DFT results

rutile TiO2, (101) film at 0% biaxial strain, space group P42/mnm, the ideal rutile cell's axes | LDA (remark: the same calculation in r2SCAN+rVV10 missed its lab check; r2SCAN+rVV10 missed a lab check of how strain shifts anatase's soft mode; undoped rutile TiO2 comes out much too soft) | polar soft-mode frequency ω$_{SM}$ along a 130 cm⁻¹ | soft TO mode frequency for E ∥ b 129 cm⁻¹ | soft-mode frequency (E ∥ c) 123 cm⁻¹ | fraction of the a-axis ionic permittivity due to the soft mode 0.97 | Δε$_{soft}$/ε$_{ion}$ along b 0.97 | soft-mode fraction of the ionic dielectric tensor component ε$_{ion}$,cc 1
SrTiO$_3$ in its perovskite form, (110) film at 0% biaxial strain, space group R3c, pseudocubic axes a ≤ b | r2SCAN+rVV10 (remark: this method missed its lab check; functionals disagree on how polar it is; the cell is polar, so this may be a frozen ferroelectric's response; its symmetry isn't settled; r2SCAN+rVV10 missed a lab check of how strain shifts anatase's soft mode; omits the quantum motion that keeps real SrTiO3 non-polar) | polar soft-mode frequency ω$_{SM}$ along a 18 cm⁻¹ | soft TO mode frequency for E ∥ b 15 cm⁻¹ | soft-mode frequency (E ∥ c) 15 cm⁻¹ | fraction of the a-axis ionic permittivity due to the soft mode 0.28 | Δε$_{soft}$/ε$_{ion}$ along b 0.27 | soft-mode fraction of the ionic dielectric tensor component ε$_{ion}$,cc 0.42
aluminum-doped TiO$_2$ anatase (4 Al in place of titanium and 2 vacant oxygen sites in 8 formula units), lowest arrangement found, stress-free, space group P1, the ideal anatase cell's axes a ≤ b | PBEsol (remark: the same calculation in r2SCAN+rVV10 missed its lab check; the anatase cell is probably only metastable; the anatase cell is partly reconstructed) | polar soft-mode frequency ω$_{SM}$ along a 283 cm⁻¹ | soft TO mode frequency for E ∥ b 104 cm⁻¹ | soft-mode frequency (E ∥ c) 301 cm⁻¹ | fraction of the a-axis ionic permittivity due to the soft mode 0.09 | Δε$_{soft}$/ε$_{ion}$ along b 0.15 | soft-mode fraction of the ionic dielectric tensor component ε$_{ion}$,cc 0.15
perovskite SrZrO3, (001) film at +3% biaxial strain, space group Pnma, pseudocubic axes a ≤ b | r2SCAN+rVV10 (remark: this method missed its lab check; r2SCAN+rVV10 missed a lab check of how strain shifts anatase's soft mode) | polar soft-mode frequency ω$_{SM}$ along a 91 cm⁻¹ | soft TO mode frequency for E ∥ b 91 cm⁻¹ | soft-mode frequency (E ∥ c) 119 cm⁻¹ | fraction of the a-axis ionic permittivity due to the soft mode 0.38 | Δε$_{soft}$/ε$_{ion}$ along b 0.38 | soft-mode fraction of the ionic dielectric tensor component ε$_{ion}$,cc 0.38
KNbO$_3$ in its perovskite form, (001) film at -2% biaxial strain, space group P4mm, pseudocubic axes a ≤ b | r2SCAN+rVV10 (remark: this method missed its lab check; the cell is polar, so this may be a frozen ferroelectric's response; r2SCAN+rVV10 missed a lab check of how strain shifts anatase's soft mode) | polar soft-mode frequency ω$_{SM}$ along a 80 cm⁻¹ | soft TO mode frequency for E ∥ b 80 cm⁻¹ | soft-mode frequency (E ∥ c) 192 cm⁻¹ | fraction of the a-axis ionic permittivity due to the soft mode 0.97 | Δε$_{soft}$/ε$_{ion}$ along b 0.98 | soft-mode fraction of the ionic dielectric tensor component ε$_{ion}$,cc 0.12
Si-doped rutile TiO$_2$ (1 Si replacing Ti in 8 formula units), (101) film clamped to the lattice of RuO2, space group P-1, the ideal rutile cell's axes | r2SCAN+rVV10 (remark: this method missed its lab check; r2SCAN+rVV10 missed a lab check of how strain shifts anatase's soft mode; undoped rutile TiO2 comes out much too soft) | polar soft-mode frequency ω$_{SM}$ along a 166 cm⁻¹ | soft TO mode frequency for E ∥ b 166 cm⁻¹ | soft-mode frequency (E ∥ c) 126 cm⁻¹ | fraction of the a-axis ionic permittivity due to the soft mode 0.36 | Δε$_{soft}$/ε$_{ion}$ along b 0.20 | soft-mode fraction of the ionic dielectric tensor component ε$_{ion}$,cc 0.35
SrHfO$_3$-based perovskite alloy with 1 Sc on the Hf sublattice and 1 F on the O sublattice per 8 formula units, lowest arrangement found, stress-free, space group P1, pseudocubic axes a ≤ b ≤ c | r2SCAN+rVV10 (remark: this method missed its lab check) | polar soft-mode frequency ω$_{SM}$ along a 241 cm⁻¹ | soft TO mode frequency for E ∥ b 134 cm⁻¹ | soft-mode frequency (E ∥ c) 226 cm⁻¹ | fraction of the a-axis ionic permittivity due to the soft mode 0.18 | Δε$_{soft}$/ε$_{ion}$ along b 0.16 | soft-mode fraction of the ionic dielectric tensor component ε$_{ion}$,cc 0.12
aluminum-doped TiO$_2$ anatase (2 Al in place of titanium and 1 vacant oxygen site in 8 formula units), lowest arrangement found, (101) film at +2% biaxial strain, space group P-1, the ideal anatase cell's axes | PBEsol (remark: the same calculation in r2SCAN+rVV10 missed its lab check; for one orientation of the dopants; r2SCAN+rVV10 missed a lab check of how strain shifts anatase's soft mode) | polar soft-mode frequency ω$_{SM}$ along a 531 cm⁻¹ | soft TO mode frequency for E ∥ b 63 cm⁻¹ | soft-mode frequency (E ∥ c) 319 cm⁻¹ | fraction of the a-axis ionic permittivity due to the soft mode 0.11 | Δε$_{soft}$/ε$_{ion}$ along b 0.26 | soft-mode fraction of the ionic dielectric tensor component ε$_{ion}$,cc 0.27
SrTiO$_3$-based perovskite alloy with 1 La on the Sr sublattice and 1 Sc on the Ti sublattice per 8 formula units, one quasi-random cell, stress-free, space group R3, pseudocubic axes a ≤ b ≤ c | LDA (remark: the same calculation in r2SCAN+rVV10 missed its lab check; the cell is polar, so this may be a frozen ferroelectric's response; its symmetry isn't settled; omits the quantum motion that keeps real SrTiO3 non-polar) | polar soft-mode frequency ω$_{SM}$ along a 132 cm⁻¹ | soft TO mode frequency for E ∥ b 132 cm⁻¹ | soft-mode frequency (E ∥ c) 132 cm⁻¹ | fraction of the a-axis ionic permittivity due to the soft mode 0.30 | Δε$_{soft}$/ε$_{ion}$ along b 0.30 | soft-mode fraction of the ionic dielectric tensor component ε$_{ion}$,cc 0.30
anatase TiO2 with 1 Sc for Ti and 1 F for O in 8 formula units, lowest arrangement found, stress-free, space group Cmm2, the ideal anatase cell's axes a ≤ b | PBEsol (remark: the same calculation in r2SCAN+rVV10 missed its lab check) | polar soft-mode frequency ω$_{SM}$ along a 67 cm⁻¹ | soft TO mode frequency for E ∥ b 70 cm⁻¹ | soft-mode frequency (E ∥ c) 341 cm⁻¹ | fraction of the a-axis ionic permittivity due to the soft mode 0.12 | Δε$_{soft}$/ε$_{ion}$ along b 0.15 | soft-mode fraction of the ionic dielectric tensor component ε$_{ion}$,cc 0.57
TiO$_2$ in the rutile structure with Sr on 1 of the Ti sites and H on 2 of the interstitial sites in 16 formula units, lowest arrangement found, stress-free, space group P1, the ideal rutile cell's axes a ≤ b | PBEsol (remark: the same calculation in r2SCAN+rVV10 missed its lab check; the rutile cell can't hold a distortion that may lower it; undoped rutile TiO2 comes out much too soft) | polar soft-mode frequency ω$_{SM}$ along a 67 cm⁻¹ | soft TO mode frequency for E ∥ b 99 cm⁻¹ | soft-mode frequency (E ∥ c) 74 cm⁻¹ | fraction of the a-axis ionic permittivity due to the soft mode 0.10 | Δε$_{soft}$/ε$_{ion}$ along b 0.11 | soft-mode fraction of the ionic dielectric tensor component ε$_{ion}$,cc 0.16
CaO in the rock-salt structure, stress-free, space group Fm-3m, pseudocubic axes a ≤ b ≤ c | r2SCAN+rVV10 (remark: this method missed its lab check) | polar soft-mode frequency ω$_{SM}$ along a 291 cm⁻¹ | soft TO mode frequency for E ∥ b 291 cm⁻¹ | soft-mode frequency (E ∥ c) 291 cm⁻¹ | fraction of the a-axis ionic permittivity due to the soft mode 1 | Δε$_{soft}$/ε$_{ion}$ along b 1 | soft-mode fraction of the ionic dielectric tensor component ε$_{ion}$,cc 1
8-formula-unit SrTiO$_3$ perovskite supercell with 1 Ge substituted for Ti, stress-free, space group R-3, pseudocubic axes a ≤ b ≤ c | r2SCAN+rVV10 (remark: this method missed its lab check; functionals disagree on whether it's polar; its symmetry isn't settled; omits the quantum motion that keeps real SrTiO3 non-polar) | polar soft-mode frequency ω$_{SM}$ along a 62 cm⁻¹ | soft TO mode frequency for E ∥ b 62 cm⁻¹ | soft-mode frequency (E ∥ c) 62 cm⁻¹ | fraction of the a-axis ionic permittivity due to the soft mode 0.35 | Δε$_{soft}$/ε$_{ion}$ along b 0.35 | soft-mode fraction of the ionic dielectric tensor component ε$_{ion}$,cc 0.35
Al/Mo co-substituted anatase TiO$_2$ with 2 Al and 1 Mo on the Ti sublattice per 16 f.u., lowest arrangement found, stress-free, space group P-4m2, the ideal anatase cell's axes a ≤ b | PBEsol (remark: the same calculation in r2SCAN+rVV10 missed its lab check) | polar soft-mode frequency ω$_{SM}$ along a 203 cm⁻¹ | soft TO mode frequency for E ∥ b 203 cm⁻¹ | soft-mode frequency (E ∥ c) 252 cm⁻¹ | fraction of the a-axis ionic permittivity due to the soft mode 0.21 | Δε$_{soft}$/ε$_{ion}$ along b 0.21 | soft-mode fraction of the ionic dielectric tensor component ε$_{ion}$,cc 0.13
Sr$_2$TiO$_4$ member of the Ruddlesden-Popper homologous series, (001) film at -1% biaxial strain, space group I4/mmm, the ideal Ruddlesden-Popper cell's axes a ≤ b | r2SCAN+rVV10 (remark: this method missed its lab check; r2SCAN+rVV10 missed a lab check of how strain shifts anatase's soft mode) | polar soft-mode frequency ω$_{SM}$ along a 166 cm⁻¹ | soft TO mode frequency for E ∥ b 166 cm⁻¹ | soft-mode frequency (E ∥ c) 220 cm⁻¹ | fraction of the a-axis ionic permittivity due to the soft mode 0.51 | Δε$_{soft}$/ε$_{ion}$ along b 0.51 | soft-mode fraction of the ionic dielectric tensor component ε$_{ion}$,cc 0.31
rutile TiO$_2$ supercell of 8 formula units with 1 Ti replaced by Mg and another 1 Mg added interstitially, lowest arrangement found, stress-free, space group P1, the ideal rutile cell's axes a ≤ b | PBEsol (remark: the same calculation in r2SCAN+rVV10 missed its lab check; undoped rutile TiO2 comes out much too soft) | polar soft-mode frequency ω$_{SM}$ along a 166 cm⁻¹ | soft TO mode frequency for E ∥ b 166 cm⁻¹ | soft-mode frequency (E ∥ c) 143 cm⁻¹ | fraction of the a-axis ionic permittivity due to the soft mode 0.15 | Δε$_{soft}$/ε$_{ion}$ along b 0.20 | soft-mode fraction of the ionic dielectric tensor component ε$_{ion}$,cc 0.34